When Sr on Hf's site next to interstitial Li in monoclinic HfO2 [P21/c] (charge 0, spin 1/2, about C1 symmetry, nucleus: O with 3 Hf at 2.03 to 2.13 Å, 2.77 Å from the atom with the most spin) is calculated with r²SCAN on HSE06 geometries (remark: this charge is never the stable one), the ∫(ρ↑ − ρ↓) dV over the atom's Voronoi cell is 0.023 electrons.
We ran DFT-r2SCAN on the (101) surface plane of TiO2 (titanium(IV) oxide) [P4_2/mnm] (rutile-type structure, 17.4 Å slab, cut between atomic planes 0.97 Å apart, with O outermost on both sides, reconstructed in a cell of 5.46 × 9.19 Å, for the Ti atom 2.28 Å below the outermost atom) (remark: may depend on the slab's thickness) and found that its net Bader charge is 2.28 e and its shortest titanium-oxygen distance is 1.764 Å.
We ran ωB97M-V/C-PCM//B3LYP-D4 on the aqueous oxidation of the Ge-H bond of GeH2(GeH3)-H (a cluster model of germanium) by peracetic acid with HF (3 further explicit waters, etchant at 1 mol/L, its parts already together, one-step oxidation) (remark: this method missed its lab check) and found that its Gibbs free energy of the reactant complex relative to the separated reactants at 25 °C is 33.0 kJ/mol and its Gibbs free energy of the product complex relative to the separated reactants at 25 °C is -349.6 kJ/mol.
We ran DFT-r2SCAN on an In atom (bonded to 5 O; 2.20 Å from the defect) at an O vacancy (charge +2; the missing O was bonded to 1 In and 2 Zn; nearest metals Zn at 2.0 Å, In at 2.2 Å, Zn at 2.4 Å, Ga at 2.7 Å and Ga at 2.7 Å) in amorphous InGaZnO4 (remark: such values missed their lab check, which had only other elements; a learned potential made the glass; the sign means little, as η is near 1) and found that its QCC C_Q for In-115 is 259 MHz and its electric field gradient asymmetry parameter is 0.99.
When a shorted thin-film capacitor of wurtzite-structured Al0.67Sc0.33N(0001) with Ti-terminated TiN(111) as top and bottom electrodes (8 cation planes thick, ordered alloy with zigzag chains of the rarer cation, rock-salt TiN strained to fit the film, single domain, with Y in place of all the outermost cations at its top interface) is calculated with RPBE on r²SCAN+rVV10 geometries (remark: not checked against measurements; the electrode is strained by up to 5.6%; an interface reacted), the energy asymmetry between the polar states, E(Pup) − E(P_down) is 0.62 J m⁻².
We ran r²SCAN+rVV10 on the etch step HF(g) → F (on 1 Ga) + H (on 1 P) (HF splitting its H-F bond, starting over Ga and P) on clean GaP(110) (1.25 nm² supercell) (remark: not checked against measurements) and found that its E(TS) − E(adsorbed state) is 0.16 eV, its ETS − E_separated reactants is -0.52 eV and its reverse barrier is 0.53 eV.
When wurtzite-structure AlN containing 8.33 at.% zinc and 8.33 at.% zirconium relative to total cations ((0001) film, εxx = εyy = 0%, single SQS cell (Al40Zn4Zr4N48), lowest unconstrained switching pathway found, 48 f.u. switched) is calculated with r²SCAN+rVV10, the volume per cation site (TS) is 22.04 Å^3, the c/a at the transition state is 1.606 and the theoretical energy band gap (at the transition state) is 2.48 eV.
We ran harmonic transition-state theory on rev-vdW-DF2 on the conversion of TaNI4* + H* to TaNI3* + HI* on the N termination of ε-TaN(10-11) (remark: this method missed its lab check on barriers; the path's real top is probably higher; only an estimate, as no saddle converged) and found that its log10 of the backward rate constant in site⁻¹ s⁻¹ at 300 °C and unit coverages is 1.0.
We ran HSE06 ΔSCF on r²SCAN+rVV10 geometries on a surface Al atom (bonded to 3 O, and to N of the adsorbate; 0.4 Å above the adsorbate-free surface's top heavy atom) beside intact adsorbed SiH2(NMe2)2 on bare α-Al2O3(0001) (coverage 0.73 per nm²) (remark: its lab check passed, but had no case like this; partly dissociated, with a bond stretched by over 18%; a bond of the surface opens) and found that its Al 2p3/2 CLS relative to the substrate component is -0.26 eV.
We ran r²SCAN+rVV10//rev-vdW-DF2 on SiH4* dissociation into SiH3* + H* on the Mo(321) surface at an acac coverage of 1.8 nm⁻² (1.67 nm² cell, acac: acetylacetonate) (remark: the same calculation in rev-vdW-DF2 missed its lab check on clean surfaces' barriers; an adsorbed state may be short-lived; it may split as it lands; the layer has a lower arrangement that the search missed) and found that its Ea from the adsorbed reactant is 0.06 eV.
When an unsupported (112) nanosheet comprising 8 cationic layers of t-ZrO2 (P42/nmc) (1 adsorbed HF per face per 37 Å² surface unit cell, indices based on a 3.6 × 3.6 × 5.2 Å unit cell) is calculated with LDA on r²SCAN+rVV10 geometries (remark: not checked against measurements; the bare film is only metastable; it may have no barrier to the lower form; only metastable), the ΔE per adsorbed HF with respect to the clean film (negative when adsorption is favored) is -2.919 eV.
When In-for-As substitution near the interface of HfO2 with In-terminated InAs(001) (5.0 Å into the InAs from interface 2, the lower cation-terminated (001) face of InAs against HfO2, at a site bonded to 4 In) is calculated with DFT-r2SCAN (remark: one site in one model; the same calculation in HSE06 missed its lab check), the effective correlation energy U_eff at charge state +1 is 0.28 eV, the effective correlation energy U_eff at charge state 0 is 0.28 eV and the effective correlation energy U_eff at charge state -1 is 0.33 eV.